Task: estimate the DFT (r2SCAN) result for the (1 1 0) MgNb2Rh3 surface in P4/mmm (thickness t = 8.2 Å).
Answer: calculated bandgap energy 0.0 eV

Task: estimate the hybrid DFT (HSE06) result for Re_Ru in Na4RuH6 in R-3c (substituted fraction x = 1/4).
Answer: calculated electronic gap between occupied and empty levels 1.562 eV, net spin magnetic moment per cell 1 μ_B and highest spin magnetic moment among all atomic sites 0.928 μ_B

Task: estimate the r2SCAN+SOC result for Ga substituting for Si in LuAuSi in P-6m2 (1 in 8).
Answer: electronic density of states near the Fermi level (within about 0.4 eV) 0.164 states/eV per atom

Task: estimate the HISS+SOC result for the (010) surface of InBi in Pmmn (16.9 Å film) (remark: doubtful: it includes the strain energy of another functional's geometry).
Answer: surface formation energy 0.3 J m-2

Q: What does r2SCAN+D3(BJ) give for RbLiSnCl6 in P312?
A: The calculated Eg (direct) is 3.633 eV.

Q: What does HSE03 give for the (1 0 0) Hf2TaNbGe2 surface in Immm (thickness t = 5.7 Å)?
A: The electronic density of states near the Fermi level (within about 0.2 eV) is 0.899 states/eV per atom.

Task: estimate the hybrid DFT (HSE06) result for the (101) surface of NbAu4 in I4/mmm (11.4 Å film).
Answer: work function Φ 4.7 eV

Task: estimate the DFT (PBEsol) result for V_La (q = 0) in La3RhAl3Ge2 in P31m (supercell size: 27 atoms, reference: pure elements).
Answer: formation energy 3.5 eV

Task: estimate the HSE06+D3(BJ) result for S_Cl in BaBi4O6Cl2 in I4/mmm (substituted fraction x = 1/4) (remark: doubtful: it includes the strain energy of another functional's geometry).
Answer: ΔE_sub 2.2 eV

Q: What does DFT (PBEsol) give for Ta5Ru6Pt in Immm?
A: The V/N is 15 Å³/atom.

Q: What does hybrid DFT (HSE06) give for the (001) surface of Sr2Pt2Al3 in C2/m (6.5 Å film) (remark: doubtful: it includes the strain energy of another functional's geometry)?
A: The surface formation energy is 1.2 J m-2.

Task: estimate the hybrid DFT (HSE06) result for the (1 0 0) In4AlP3Sb2 surface in I-4m2 (thickness t = 4.3 Å).
Answer: calculated bandgap energy 1.5 eV

Task: estimate the DFT (PBEsol) result for Cu substituting for Pd (site 1 of 4) in Ti2NbPd8 in P-1 (1 in 24).
Answer: electronic density of states near the Fermi level (within about 0.4 eV) 0.592 states/eV per atom

Task: estimate the hybrid DFT (HSE06) result for brannerite (UTi2O6).
Answer: highest spin magnetic moment among all atomic sites 1.635 μ_B

Q: What does vdW-DF-cx give for Ta6CrRu in I4/mmm (remark: doubtful: it includes the strain energy of another functional's geometry)?
A: The formation energy per atom is -0.1 eV per atom.

Task: estimate the SG4 result for a nanosheet of stannous selenide.
Answer: ionization energy 4.0 eV

Task: estimate the DFT (PBEsol) result for Ga_Se (q = 0) in TlSe-type In0.5Ga0.5Se (32-site supercell).
Answer: electronic density of states near the Fermi level (within about 0.4 eV) 0.131 states/eV per atom

Q: What does PET-OMat-S (machine-learned potential) give for Cd substituting for Y in ThSi2-type YSi2 in I41/amd (1 in 18)?
A: The ΔE_sub is 3.6 eV.

Q: What does DFT (r2SCAN) give for the (010) surface of Ag2CuZn3 in Cmmm (6.3 Å film)?
A: The surface formation energy is 1.2 J m-2.

Q: What does DFT (r2SCAN) give for the (0 1 0) Fe5Zn surface in Cmmm (thickness t = 11.8 Å)?
A: The magnetic moment is 2.2 μB/atom.

Q: What does hybrid DFT (HSE06) give for a neutral Cu-on-Pt antisite (site 1 of 4) in Pt9CuZn2 in P4/mmm (48-atom cell, from the pure elements) (remark: doubtful: it includes the strain energy of another functional's geometry)?
A: The formation energy is 0.2 eV.

Q: What does MACE-MPA-0 (machine-learned potential) give for Pt8Zn4SiGe3 in Cm?
A: The formation energy per atom is -0.5 eV per atom.

Q: What does DFT (PBEsol) give for the (001) surface of YIr4Ga6 in I-42m (13.8 Å film)?
A: The electronic density of states near the Fermi level (within about 0.2 eV) is 0.564 states/eV per atom.

Q: What does LDA (VWN) give for rock-salt ScN in Fm-3m?
A: The electronic density of states near the Fermi level (within about 0.4 eV) is 0.044 states/eV per atom.